Computed values

Calculations on a neutral Se vacancy in a sheet of AgSeO3 (20-atom cell) with DFT (r2SCAN) yield a DOS within ~0.4 eV of EF of 0.449 states/eV per atom.

With DFT-LDA, we obtain for a neutral S self-interstitial (S_i) in trigonal In7GaSe6S2 in P3m1, #156 (supercell size: 48 atoms, reference: pure elements) (remark: doubtful: it includes the strain energy of another functional's geometry) a ΔEf of 0.51 eV.

Calculations on tetragonal tantalum selenide Ta5Se4 in I4/m, #87 with DFT (PBEsol) yield an enthalpy of formation of -0.55 eV atom⁻¹.

With hybrid DFT (HSE06), we obtain for Cr on the Mn site (CrMn) in orthorhombic Ca3Mn2O7 in Cmc21, #36 (on 1 of 8 sublattice sites) (remark: not the ground state) a theoretical energy gap between occupied and unoccupied states of 1.746 eV, a total spin moment per cell of 23 Bohr magnetons and a largest local spin magnetic moment μ_spin of 2.694 Bohr magnetons.

Calculations on Zn on the Al site (ZnAl) in chalcopyrite lithium aluminum telluride (on 1 of 10 sublattice sites) with vdW-DF-cx (remark: doubtful: it includes the strain energy of another functional's geometry) yield a substitution energy of 1.53 eV.

With DFT-LDA, we obtain for a neutral vacancy on the Ti sublattice (VTi) (site 3 of 3) in monoclinic zirconium titanium nitride Zr5Ti3N8 in P2/m, #10 (supercell size: 32 atoms) a DOS within ~0.4 eV of EF of 0.332 states/eV per atom.

With OFR2, we obtain for monoclinic intermetallic TiNbWAl9 in Cm, #8 a DOS within ~0.4 eV of EF of 0.251 states/eV per atom.

Calculations on cubic intermetallic MnPtCuAl in F-43m, #216 with vdW-DF-cx yield a DOS within ~0.2 eV of EF of 0.483 states/eV per atom, an average Fermi velocity of 5.504 10⁵ m/s, a near-EF spin polarization of -27.23 % and a largest local spin magnetic moment μ_spin of 3.371 Bohr magnetons.

Calculations on orthorhombic cesium lithium nickel sulfide Cs8LiNi11S16 in Amm2, #38 with BLYP+U (remark: doubtful) yield a largest local spin magnetic moment μ_spin of 0.053 Bohr magnetons.

With DFT (r2SCAN), we obtain for Se on the Sc site (SeSc) in thortveitite-type scandium disilicate (on 1 of 8 sublattice sites) (remark: doubtful: it includes the strain energy of another functional's geometry) a substitution energy of 10.85 eV.

Calculations on a neutral S-on-Se antisite (site 2 of 3) in Cd5SSe3Te in Cm (30-atom cell) with hybrid DFT (HSE06) yield an average displacement of first-nearest-neighbor atoms away from the defect site of -0.085 Å and a maximum atomic displacement in the host lattice of 0.085 Å.

Calculations on Tl on the In site (TlIn) in MgAg2InF7 weberite (on 1 of 4 sublattice sites) with DFT (PBEsol) yield a substitution energy of 2.85 eV.

With OFR2, we obtain for Ni on the B site (NiB) in cubic boron arsenide (on 1 of 27 sublattice sites) (remark: doubtful) a total spin moment per cell of 0.183 Bohr magnetons and a largest local spin magnetic moment μ_spin of 0.072 Bohr magnetons.

With r2SCAN+SOC, we obtain for a neutral vacancy on the Hf sublattice (VHf) in tetragonal intermetallic Hf2NbAl in P4/mmm, #123 (supercell size: 32 atoms, reference: pure elements) (remark: doubtful: it includes the strain energy of another functional's geometry) a ΔEf of 2.66 eV.

Calculations on a neutral vacancy on the S sublattice (VS) (next to 1 Cd and 3 Zn) in trigonal CdZn2S2Te in P3m1, #156 (supercell size: 24 atoms) with DFT-LDA yield a theoretical largest gap near EF of 0.674 eV and a theoretical energy gap between occupied and unoccupied states of 0.674 eV.

With DFT (PBEsol), we obtain for a neutral vacancy on the Sc sublattice (VSc) (12-fold site) in hexagonal scandium selenide Sc8Se in P-62m, #189 (supercell size: 27 atoms) a DOS within ~0.4 eV of EF of 1.256 states/eV per atom.

With DFT (PBEsol), we obtain for tetragonal palladium copper arsenide Pd6CuAs in I4/mmm, #139 a K0 of 190 GPa.

Calculations on cubic nickel antimonide Ni3Sb in Pm-3n, #223 with MS-B86bl yield a DOS within ~0.4 eV of EF of 1.134 states/eV per atom.

Calculations on a neutral Ti-on-Sb antisite (next to 10 Ti) in Ti10PtSb5 in I422 (32-atom cell) with HSEsol yield a DOS within ~0.4 eV of EF of 0.587 states/eV per atom.

With SevenNet-0 (machine-learned potential), we obtain for the tetragonal intermetallic Nb4VIr5 (110) surface in P4/mmm, #123 (film thickness 8.0 Å) a surface energy γ of 1.94 J/m².

With HSE12s, we obtain for the orthorhombic NaCNS (110) surface in Pnma, #62 (film thickness 9.6 Å) an ionization potential of 6.07 eV.

With rVV10, we obtain for a two-dimensional (2D) nanosheet of monoclinic Hf2TiSe4Te2 in Cm, #8 (1-layer) a theoretical Eg of 0.00 eV.

Calculations on a neutral vacancy on the Bi sublattice (VBi) (site 1 of 2) in tetragonal intermetallic CsRbCa2Bi2 in P4mm, #99 (supercell size: 24 atoms) with RS-DDH yield a total spin moment per cell of 1 Bohr magnetons and a largest local spin magnetic moment μ_spin of 0.051 Bohr magnetons.

Calculations on tetragonal intermetallic BaCa4Zn in P4/mmm, #123 with DFT (PBEsol) yield a DOS within ~0.4 eV of EF of 1.183 states/eV per atom.

Calculations on substitutional Bi on the Al site in antiperovskite Ti3AlC (1 in 8) with HISS yield a DOS within ~0.4 eV of EF of 0.485 states/eV per atom.

With DFT (PBEsol), we obtain for the tetragonal intermetallic Ti3FeIr2 (101) surface in P4/mmm, #123 (film thickness 5.6 Å) (remark: doubtful) a DOS within ~0.2 eV of EF of 0.662 states/eV per atom.

Calculations on the orthorhombic cesium gold telluride CsAuTe (001) surface in Pmma, #51 (film thickness 14.5 Å) with EV93 yield an electron affinity (EA) of 1.43 eV.

With MS1, we obtain for Fr2KFeF6 in Fm-3m a largest local spin magnetic moment μ_spin of 4.273 Bohr magnetons.

Calculations on Si substituting for C (site 6 of 7) in Ta4Nb2VC7 in R3m (14.3% Si) with r2SCAN+SOC yield a DOS within ~0.4 eV of EF of 0.440 states/eV per atom.

With DFT (PBEsol), we obtain for tetragonal intermetallic VW2Cr3 in P4/mmm, #123 a DOS within ~0.2 eV of EF of 0.589 states/eV per atom.

Calculations on the trigonal strontium lanthanum platinum arsenide SrLaPt2As2 (11-20) surface in P-3m1, #164 (film thickness 8.6 Å) with r2SCAN+SOC (remark: doubtful: it includes the strain energy of another functional's geometry) yield a surface energy γ of 1.13 J/m².

With MS1, we obtain for the hexagonal intermetallic Mn3Fe (10-11) surface in P63/mmc, #194 (film thickness 11.5 Å) a DOS within ~0.2 eV of EF of 1.260 states/eV per atom.